DFT results

compound; symmetry; system; expt.; method; remark; result
cubic NaBaCdSb; F-43m; -; -; DFT (LDA); doubtful; directionally averaged hole effective mass (harmonic mean) 0.740 m_e
triclinic C8H26Al2N4; P-1; pressurized to 3 GPa; -; GLLB-SC; -; directionally averaged hole effective mass (harmonic mean) 3.296 m_e
tetragonal scheelite BiVO4; -; uniaxial [001] strain of -3%; -; DFT-PBEsol; -; "directionally averaged hole effective mass (harmonic mean) 1.068 m_e; strain energy per atom 4.537 meV per atom; axial stress under uniaxial loading (tensile positive) -3.873 GPa"
trigonal MgSnF6; P-31c; -; -; MVS; doubtful; directionally averaged hole effective mass (harmonic mean) 5.979 m_e
inverse spinel Mg2TiO4; Imma; -; -; DFT-PBEsol; doubtful; directionally averaged hole effective mass (harmonic mean) 1.787 m_e
cubic CaSe; Pm-3m; -; -; DFT (LDA); -; directionally averaged hole effective mass (harmonic mean) 0.281 m_e
monoclinic GeH2F2; C2/m; -; -; rVV10; doubtful; directionally averaged hole effective mass (harmonic mean) 2.478 m_e
trigonal MgHg4Zn3S8; P3m1; -; -; DFT-PBEsol; -; directionally averaged hole effective mass (harmonic mean) 0.206 m_e
SrSnO3; Imma; +1.2% uniaxial strain along [010]; -; hybrid DFT (HSE06); doubtful; directionally averaged hole effective mass (harmonic mean) 1.595 m_e
skippenite (Bi2Se2Te); R-3m; uniaxial [0001] strain of +1.2%; -; rev-vdW-DF2; -; "directionally averaged hole effective mass (harmonic mean) 0.201 m_e; median photon energy hν for optical transitions 1.990 eV; strain energy per atom 0.377 meV per atom; axial stress under uniaxial loading (tensile positive) 0.344 GPa"
orthorhombic ordered Os2Si1.5Ge1.5; C222; -; -; DFT-PBEsol; -; directionally averaged hole effective mass (harmonic mean) 0.254 m_e
BaInVF6; P312; -; -; DFT (r2SCAN); -; "directionally averaged hole effective mass (harmonic mean) 3.750 m_e; largest local magnetic moment (spin contribution) 1.855 μ_B"
wurtzite CdTe; -; (10-10) plane strained biaxially by -0.8%; unstrained CdTe (zincblende, F-43m): hole mass = 0.63 m_e (300 K); GLLB-SC; -; directionally averaged hole effective mass (harmonic mean) 0.261 m_e
MgAg2SnSe4; I-42m; -; -; DFT (r2SCAN); -; directionally averaged hole effective mass (harmonic mean) 0.232 m_e
monoclinic Hg3Bi2S2Cl8; C2/m; -; -; rev-vdW-DF2; doubtful; directionally averaged hole effective mass (harmonic mean) 3.194 m_e
cubic Li4HF3; Pm-3m; -; -; DFT-PBEsol; -; "directionally averaged hole effective mass (harmonic mean) 1.943 m_e; Hill-averaged shear modulus GH 48.77 GPa; Young's modulus (Voigt–Reuss–Hill average) 115.9 GPa; stiffness matrix element C11 112.6 GPa; stiffness matrix element C12 36.73 GPa"
rhombohedral GaAsO3; R3m; -; -; mTASK; doubtful; directionally averaged hole effective mass (harmonic mean) 1.639 m_e
monoclinic Sr3Ga2As4; C2/c; (100) plane strained biaxially by +1.6%; -; DFT-PBEsol; -; "directionally averaged hole effective mass (harmonic mean) 0.198 m_e; strain energy per atom 3.589 meV per atom; average of the two in-plane principal stresses (tension taken as positive) 1.395 GPa"
Mg3Zn4Se7; R3m; -; -; r²SCAN+SOC; -; directionally averaged hole effective mass (harmonic mean) 0.409 m_e
rhombohedral Sr2BaAsPO8; R3m; -; -; DFT-PBEsol; doubtful; directionally averaged hole effective mass (harmonic mean) 2.307 m_e
Na3ClBr2; P-3m1; -; -; DFT (LDA); -; "directionally averaged hole effective mass (harmonic mean) 0.986 m_e; Hill-averaged shear modulus GH 15.34 GPa; Young's modulus (Voigt–Reuss–Hill average) 38.93 GPa; stiffness matrix element C11 47.33 GPa; stiffness matrix element C12 16.12 GPa"
rhombohedral SrCaS2O8; R-3; uniaxial [0001] strain of +1.6%; -; WC; -; directionally averaged hole effective mass (harmonic mean) 2.652 m_e
tetragonal Cs2NaLaF6; I4/m; constrained to the Rb2NaLaF6 lattice; -; hybrid DFT (HSE06); doubtful; directionally averaged hole effective mass (harmonic mean) 6.203 m_e
ZnTiGeO5; C2/c; -; -; DFT (r2SCAN); doubtful; directionally averaged hole effective mass (harmonic mean) 2.387 m_e